Calculated properties

Compound, Space group, System, Functional, Remark, Result
GaIn7P7Sb, Cm, "neutral In self-interstitial (In_i), 32-atom cell, chemical potentials of the pure elements", SG4, doubtful: it includes the strain energy of another functional's geometry, E_f 2.27 eV
CN, Pnnm, -, DSH, -, theoretical widest band gap in the vicinity of the Fermi level 5.967 eV; theoretical E_gap (HOMO-LUMO) 5.967 eV
LaOH, R-3m, "(11-20) surface, 10.0 Å film", optB86b-vdW, doubtful: it includes the strain energy of another functional's geometry, surface energy σ 1.03 J m⁻²
Fe3AlGe, R-3m, "(10-11) surface, 4.2 Å film", DFT-HSE06, -, theoretical energy gap 0.00 eV
ScAg5, P4/mmm, "Cu substituting for Ag (next to 10 Ag), 1 in 20", DFT-PBEsol, -, substitution energy E_sub 0.35 eV
MoCr8, -, "(101) film, about 8 Å thick ({310} on the underlying cubic axes), with Fe for the outermost Cr", DFT-PBEsol, -, electron work function 4.52 eV
ZnBeS2(110) surface, I-42d, 7.2 Å thick, LDA+U, doubtful: it includes the strain energy of another functional's geometry, surface energy σ 0.74 J m⁻²
gamma′-Co3Ti, -, "Ge replacing Ti (GeTi), 1 in every 8 substituted", DFT-PBEsol, -, density of states N(E) averaged over approximately EF ± 0.4 eV 1.370 states/eV per atom; spin polarization near the Fermi level -12.96 %; largest atomic spin magnetic moment 0.273 μB
SrInP, P4/nmm, "(100) surface, 6.4 Å film", DFT-PBEsol, -, density of states N(E) averaged over approximately EF ± 0.2 eV 0.411 states/eV per atom
Sn2NbS6, C2/m, "ultrathin sheet, 1 ML", HISS, doubtful, electron work function 5.89 eV
BiRh2PS2, P21, -, DFT-HSE06, -, E_f -0.66 eV per atom
AuCuO2(10-10) surface, P63/mmc, 5.2 Å thick, optPBE-vdW, -, density of states N(E) averaged over approximately EF ± 0.2 eV 0.560 states/eV per atom; largest atomic spin magnetic moment 0.000 μB
PtLa2MgO6, P21/c, "Cu replacing Mg (CuMg), 1 in every 4 substituted", DFT-HSE06, -, substitution energy E_sub 4.81 eV
Ni7Ca3B2, C2/m, -, DFT-PBEsol, -, density of states N(E) averaged over approximately EF ± 0.4 eV 0.409 states/eV per atom
Rb2ZrBr3Cl3, Fmm2, -, SevenNet-0 (machine-learned potential), doubtful: the cell and its end members may not have kept one structure, Rb2ZrBr6–Rb2ZrCl6 mixing energy (Fm-3m endmembers as reference) -0.560 meV/atom
CsK3NiO4, Cm, -, DFT-r2SCAN, -, magnetic moment 0.22 μ_B/atom